| compound | symmetry | case | theory | remark | result |
|---|---|---|---|---|---|
| tetragonal FrLiPo | P4/nmm, No. 129 | Na_Li defect, 1 in 8 | HSE06 hybrid DFT | - | lattice parameter a 5.253 Å; cell length c 8.657 Å; ⟨d⟩ from the doped site to its 4 NNs 3.129 Å; ΔV_atom/V_atom 1.878 % |
| cubic CaCu3O4 | Pm-3n, No. 223 | - | r2SCAN meta-GGA | - | D(E) averaged from about 0.4 eV below to about 0.4 eV above E_F 0.394 states/eV per atom |
| TiS2 | I41/amd | P substituting for S, 1 in 32 | HSE06 hybrid DFT | doubtful: the cell isn't fully relaxed | calculated gap between the highest occupied and lowest unoccupied levels 0.000 eV |
| (010)-oriented monoclinic InGa3N2As2 surface | Cm, No. 8 | 5.4 Å film | r2SCAN meta-GGA | - | calculated min. direct gap 0.989 eV |
| monoclinic Ba3LaS4 | P2/c, No. 13 | - | vdW-DF2 | doubtful: it includes the strain energy of another functional's geometry | E_form -2.45 eV/atom |
| HgTl | - | (110)-oriented slab, about 11 Å thick, with Mg for the outermost Hg | PBEsol+D3(BJ) | - | E_vac − E_F 3.76 eV |
| monoclinic ordered Hf0.4Zr0.6Se2 | C2/m, No. 12 | two-dimensional (2D) nanosheet, 2 layers | N12-SX | - | calculated E_g 1.17 eV |
| monoclinic Sc4InBiO | P2_1/m, No. 11 | V_Sc (q = 0) defect (site 2 of 3), 28-atom cell, from the pure elements | r2SCAN meta-GGA | - | defect formation energy 0.89 eV |
| (110)-oriented tetragonal Fe2IrAl3 surface | P4/mmm, No. 123 | 6.2 Å film | r2SCAN meta-GGA | - | D(E) averaged from about 0.2 eV below to about 0.2 eV above E_F 0.478 states/eV per atom; spin polarisation near the Fermi level -11.61 %; largest atomic spin magnetic moment 2.751 μ_B |
| rhombohedral BaMg2Ag4Zn | R-3m, No. 166 | Au_Ag defect (13-fold site), 1 in 16 | r2SCAN+SOC | doubtful: it includes the strain energy of another functional's geometry | substitutional energy -0.74 eV |
| RbScTe2 | P63/mmc | - | r2SCAN meta-GGA | - | direction-averaged hole mass m_h (harmonic mean) 0.368 m_0 |
| (100)-oriented tetragonal Fe3Co surface | P4/nmm, No. 129 | 7.0 Å film | HSE06 hybrid DFT | - | magnetic moment 2.74 Bohr magnetons per atom |